r²SCAN gives the (Zn_Al–H_i) defect complex in wurtzite aluminum nitride (charge 0, atom: N with 3 Al at 1.85 to 1.88 Å and 1 Zn at 1.94 Å, 1.9 Å from the defect) a QTAIM atomic charge of N in the ground state of -2.21 e and a N Bader charge variation ΔQ with respect to the perfect lattice of 0.20 e.
r2SCAN on r2SCAN+rVV10 geometries gives a surface N atom (bonded to 4 Si; 4.0 Å below the adsorbate-free surface's top heavy atom) beside reacted NF3 (split into N2 (with N from the slab, with no bond to the surface), 2 × F (on Si) and HF (with H from the slab, with no bond to the surface)) on amorphous Si3N4 with 4.3 NH2 and 4.3 NH per nm² (coverage 0.86 per nm²) (remark: one small patch, and a learned potential made the glass; the surface is metastable, as it has a lower form; other products may be lower) a Q_Bader of N (ground state) of -2.36 e and a QTAIM charge of N in the presence of the core hole, including the hole's charge of -1.78 e.
r2SCAN on r2SCAN+rVV10 geometries predicts that an N atom (in a molecule with no bond to the surface; bonded to 2 C and Hf; one of 4 alike) of intact adsorbed Hf(NEtMe)4 on amorphous SiO2 surface at a coverage of 4.1 Si-CH3 groups per nm² (θ = 0.69 nm⁻²) (remark: one small patch, and a learned potential made the glass) has a Q_Bader of N (ground state) of -1.30 e, a QTAIM charge of N in the presence of the core hole, including the hole's charge of -1.20 e, a change in adsorbate Bader electron population from the ground state to the core-hole state (overestimates electron transfer) of 0.05 and a spread of the N 1s initial-state shifts across like atoms (highest minus lowest) of 0.19 eV.
r²SCAN predicts that Al on Ga's site next to interstitial N in wurtzite GaN (space group P63mc) (charge -1, atom: N with 1 N at 1.49 Å, 2 Ga at 1.80 to 2.12 Å and 1 Al at 1.85 Å, part of the defect) has a QTAIM atomic charge of N in the ground state of -1.28 e and a N Bader charge variation ΔQ with respect to the perfect lattice of 0.33 e.
r²SCAN gives the (V_O–V_Si) defect complex in sinoite (disilicon dinitride oxide) (charge -2, atom: N with 2 Si at 1.62 Å, 1.9 Å from the defect) (remark: the vacancy's electrons may be shared out unevenly) a QTAIM atomic charge of N in the ground state of -2.21 e and a N Bader charge variation ΔQ with respect to the perfect lattice of 0.10 e.
r2SCAN on r2SCAN+rVV10 geometries predicts that an N atom (in C6H16HfN2; bonded to 2 C and Hf, and to Hf of the surface) of the adsorbed product of the step O-H* + O-Hf(NEtMe)3* → (O)2Hf(NEtMe)2* + HNEtMe (earlier: Hf(NEtMe)4 binds at O-H and loses NEtMe as HNEtMe) on hydroxylated monoclinic HfO2(-111), with 2.3 terminal OH and 2.3 bridging OH per nm² (coverage 0.76 per nm²) (remark: the product may have lower forms) has a Q_Bader of N (ground state) of -1.32 e, a QTAIM charge of N in the presence of the core hole, including the hole's charge of -1.21 e and a change in adsorbate Bader electron population from the ground state to the core-hole state (overestimates electron transfer) of 0.24.